Q: What does r²SCAN+rVV10//rev-vdW-DF2 give for Al(CH3)3 on the (111) surface of rhodium precovered with 7.0 CH3 species per nm² (1.01 nm² surface supercell) (remark: the same calculation in rev-vdW-DF2 missed its lab check on clean surfaces; the slab's lower magnetic state isn't used)?
A: The adsorption energy, with more negative values meaning stronger binding is -0.50 eV.

Q: What does DD-r²SCAN give for Co on B's site in cubic BAs (space group F-43m) (net spin 2 μB at charge 0 and 3 μB at charge -1)?
A: The mass-weighted displacement ΔQ between charge states 0 and -1 is 1.16 amu^½ Å and the maximum ionic displacement between the 0 and -1 charge states is 0.05 Å.

Q: What does LAK on r²SCAN geometries give for an O atom (bonded to 3 In; 3.89 Å from the defect) at interstitial H (charge -1; as H on metal; nearest metals In at 1.9 Å, In at 2.3 Å, In at 2.7 Å, In at 3.2 Å and Ga at 3.4 Å) in a-InGaO (In:Ga = 1:1) (remark: such values missed their lab check; a learned potential made the glass; usually not the lowest form at this charge)?
A: The ¹⁷O QCC (C_Q) is 4.26 MHz.

Q: What does LC-ωPBE-D3(BJ)/SMD//B3LYP-D4 with no outer waters give for the aqueous conversion of [Co(NH3)2(OH)(H2O)3]⁺ (octahedral, quartet) to [Co(NH3)2(OH)(H2O)]⁺ (tetrahedral, quartet) (balanced by liquid water) (remark: not checked against measurements)?
A: The standard free energy change ΔG° at 25 °C is -27.5 kJ mol⁻¹.

Task: estimate the rev-vdW-DF2 result for the bond scission of adsorbed CHCHCH that gives C2H2* and CH* on the Si-terminated (111) surface of CoSi2 (remark: not checked against measurements).
Answer: ΔrE for separately adsorbed species 0.71 eV

Task: estimate the ωB97M-V//ωB97X-D3(BJ) result for the gas-phase dissociation Mg(OH)(OiPr) → Mg(OiPr) + OH (remark: not checked against measurements).
Answer: bond strength (BDE, 0 K) 4.67 eV

Task: estimate the optB88-vdW//rev-vdW-DF2 result for the BH2N(C(CH3)(NCH3))(CH3) surface species on iridium (111) (remark: the same calculation in rev-vdW-DF2 missed its lab check; a bond is so stretched that an adsorbate may be little more than its pieces; some starts fell apart, so it may be short-lived).
Answer: adsorption energy, with more negative values meaning stronger binding -2.72 eV and formation energy w.r.t. BH3(g) + NH3(g) + CH4(g) + H2(g) 0.36 eV

Q: What does HSE06 (partly with r²SCAN force constants) + T-matrix give for Se on Si's site in diamond cubic Si (space group Fd-3m) (charge +1, 1 unpaired electron) (remark: not checked against measurements; leaves out scattering by the defect's spin or reorientation; from a small supercell, whose images affect the defect strongly)?
A: The resonance frequency for phonon scattering is 3.0 THz.

Task: estimate the HSE06+rVV10 on r²SCAN+rVV10 geometries result for single Ru atom on free-standing ML 1H-WS2 with an in-plane S divacancy, both vacancies in the top face at adjacent sites (remark: the same calculation in r2SCAN+rVV10 missed its lab check).
Answer: adsorption energy at the most stable site, relative to the isolated atom (positive = bound) 4.85 eV, transition-state energy relative to the isolated atom, for passage through the sheet -1.18 eV, most favorable site energy, adatom on the perfect sheet as reference -2.62 eV and energy relative to an adatom on the pristine sheet at the transition state for passing through 1.04 eV

Task: estimate the HSE06 ΔSCF on r²SCAN+rVV10 geometries result for a Cl atom (bonded to Si, and to In of the surface) of intact adsorbed Si2Cl6 on clean surface of InGaZnO4 in the amorphous phase (adsorbed at an areal density of 0.86/nm²) (remark: its lab check passed, but had no case like this; one small patch, and a learned potential made the glass; at best metastable, as a reacted form is lower).
Answer: Cl 2p3/2 core-level binding energy (CLBE, from the surface's pre-adsorption vacuum level, aligned to one measured peak) 205.87 eV

Task: estimate the r²SCAN with half a core hole result for an O atom (of a hydroxyl; neighbours Ga at 1.83 Å (which has 4 O), In at 2.16 Å (6 O); H at 1.004 Å; 1.0 Å from the defect) at interstitial H (charge +1; as a hydroxyl; nearest metals Ga at 2.3 Å, Ga at 2.5 Å, Ga at 2.6 Å, In at 2.7 Å and In at 3.5 Å) in amorphous multicomponent oxide with In, Ga and Zn cations in a mole ratio of 2:2:1 (remark: such values missed their lab check; a learned potential made the glass; includes a lasting rearrangement of the glass).
Answer: O K-edge absorption onset shift relative to the same atom without the defect 1.34 eV and O K-edge absorption centroid shift relative to the same atom without the defect 1.61 eV

Task: estimate the transition-state theory on r²SCAN+rVV10 result for the reaction Ru(EtCp)2 → C14H17Ru* + H* (by C-H scission, and then H2O leaves to the gas; Ru(EtCp)2 = bis(ethylcyclopentadienyl)ruthenium) at a full inhibitor layer of (dimethylamino)trimethylsilane (bound by SiMe3(NMe2) + H* → SiC3H9* + C2H7N; 2.8 per nm²) on native copper oxide modeled as Cu2O(100) with 5.6 bridging OH nm⁻² (1.43 nm² periodic slab, gas held at 10 Pa) (remark: not checked against measurements; a surface atom is drawn up, over an unknown barrier; with estimated vibrations).
Answer: activation energy from the local Arrhenius slope for gaseous product desorption at 250 °C 1.34 eV, log10 of the attempt frequency for desorption of the volatile product in s⁻¹ at 250 °C 16.5 and log10 of the desorption rate constant of the gaseous product in s⁻¹ at 250 °C 3.6

Q: What does DFT-HSE06 give for interstitial silicon (Si_i) in beta-N4Si3 (net magnetization 0 μB (q = +2), 1 μB (q = +1)) (remark: such values missed their lab check)?
A: The relaxation energy in charge state +2, from the equilibrium geometry of charge state +1 is 0.72 eV, the S (q = +2, from the q = +1 geometry) is 15, the effective mode energy in charge state +2, one-dimensional +2/+1 configuration coordinate is 39 meV, the relaxation energy in charge state +1, from the equilibrium geometry of charge state +2 is 0.75 eV, the S (q = +1, from the q = +2 geometry) is 22 and the effective mode energy in charge state +1, one-dimensional +2/+1 configuration coordinate is 27 meV.

Q: What does PBE0-D3(BJ) give for gaseous TiCl3(O2CH)?
A: The molecular dipole is 2.63 D, the E_HOMO is -9.21 eV, the computed E_LUMO − E_HOMO is 5.52 eV, the zero-point vibrational correction is 74.5 kJ mol⁻¹, the entropy at 298 K and standard pressure is 403 J/(mol K) and the calculated harmonic wavenumber of the strongest IR absorption band is 512 cm-1.

Task: estimate the r²SCAN + T-matrix and Boltzmann transport result for a hydrogen substitutional on oxygen (HO) in monoclinic HfO2 (threefold O site, charge -1, H relaxed off the site, no free-carrier scattering, 1e20 defects/cm³, 300 K, relaxation-time approximation) (remark: this method missed its lab check on dopants that give free carriers; the defect's scattering is probably a little low; the change in the bonds probably reaches beyond the atoms calculated; the host's anharmonic force constants fit less well than usual).
Answer: cut-off frequency below which phonon modes account for 50% of the lattice heat conduction 2.2 THz and mean free path below which phonons carry 50% of the heat 29 nm

Task: estimate the ωB97X-D3(BJ) result for the product complex for the gas-phase ligand-exchange reaction Zn(CH3)2 + AlCl3 → Zn(CH3)Cl + Al(CH3)Cl2 (spin multiplicity 1).
Answer: d(Zn–C) for the bond broken by the reaction 4.64 Å, Mayer bond index of the Zn-C bond that the reaction cleaves 0.00, d(Al–Cl) for the bond broken by the reaction 2.26 Å, Mayer bond index of the Al-Cl bond that the reaction cleaves 0.67, Zn–Cl distance (bond formed in the reaction) 2.33 Å and Zn-Cl MBO (bond formed on reaction) 0.54

Task: estimate the DFT-HSE06 result for a nitrogen–nitrogen defect pair (NO–NO) in bixbyite In2O3 (charge-state-specific ground-state geometry) (remark: the supercell may bias an open shell's anisotropy; not checked against measurements).
Answer: lowest principal value of the elastic dipole tensor for q = +3, EF = E_VBM (positive = expansive) 11.3 eV, elastic dipole P_mid (intermediate eigenvalue, positive for outward expansion of the crystal), charge +3, EF = VBM 16.4 eV and maximum principal elastic dipole, charge +3, EF − E_VBM = 0 (positive for expansion) 18.2 eV

Q: What does DFT-PBEsol give for Si-doped Σ3 (111)[1-10] symmetric tilt grain boundary in bcc Mo (one solute per 0.69 nm² of boundary area) (remark: only its sign in r2SCAN was checked against measurements)?
A: The Rice-Wang ΔW_sep per solute, most favorable free-surface site on either side of the fracture (< 0 embrittling) is -0.29 eV.

Q: What does DFT-HSE06 give for a magnesium substitutional on germanium (MgGe) in α-quartz GeO2 (remark: the host's gap may be too narrow)?
A: The transition level ε(-1/+1) measured from the VBM is 2.36 eV, the transition level ε(-1/+1) measured down from the CBM is 3.50 eV, the transition level ε(-2/-1) measured from the VBM is 2.88 eV and the transition level ε(-2/-1) measured down from the CBM is 2.98 eV.

Q: What does ωB97X-D3(BJ) give for gaseous H2CS⁻ (doublet, anion of: thioformaldehyde)?
A: The zero-point energy correction is 0.610 eV.

Task: estimate the DFT-r2SCAN result for near-interface V_N in a SiO2/Si3N4 stack (1.1 Å into the amorphous Si3N4 from interface 2, site bonded to 3 Si, EF at the VBM of amorphous Si3N4, vs. N2 molecules) (remark: one site in one model; the defect moves or rebonds away from this site; not checked against measurements).
Answer: formation energy, charge state +1 1.64 eV, formation energy, charge state 0 3.26 eV and formation energy, charge state -1 5.40 eV

Q: What does r²SCAN with HSE06 band edges give for an interstitial zinc atom (Zn_i) in orthorhombic CN4Si2 (space group Aea2, no. 41) (remark: a lower state may be missing; a further charge may be stable)?
A: The highest thermodynamically stable charge state is 2 e and the lowest stable charge state is 0.00 e.

Task: estimate the PBE0-D3(BJ) result for the gas-phase reaction SiMe4 + H2O → SiMe3(OH) + CH4.
Answer: magnitude of the imaginary vibrational frequency at the first-order saddle point 1250 cm-1, breaking O-H bond length in the transition state 1.225 Å, breaking Si-C bond length in the transition state 2.266 Å, C-H distance of the forming bond at the TS 1.357 Å and Si-O distance of the forming bond at the TS 1.964 Å

Task: estimate the PW6B95-D3(BJ)//ωB97X-D3(BJ) result for the gas-phase oxidative addition PtCl2(CO) + N2H4 → Pt(NH2)2Cl2(CO) (remark: the same calculation in ωB97M-V missed its lab check on transition metals' reaction enthalpies).
Answer: 298 K reaction enthalpy -22.9 kJ mol⁻¹